DFT results

formula  symmetry  case  theory  refractive index n of the film at 248 nm  extinction coefficient k of the film at 248 nm
SnTaS2  P-6m2  gap: HSE06, wavelength: 248, period: 100, width: 30, height: 120  r²SCAN, with independent particles  2.76  1.56
Bi₁₄O₁₄(TeO₃)₄Te₃  Fmm2  gap: G0W0, wavelength: 248, period: 100, width: 30, height: 150  r²SCAN+rVV10 with the gap of G0W0@r²SCAN, with independent particles  2.83  1.67
Cs₄MgZn₅Te₈  I222  gap: own, wavelength: 248, period: 100, width: 30, height: 150  r²SCAN with the gap of VASP's r²SCAN, with independent particles  2.51  1.72
V₃SbO₁₀  P1  gap: HSE06, wavelength: 248, period: 100, width: 27, height: 150  r²SCAN+rVV10 with the gap of HSE06, with independent particles  2.73  1.75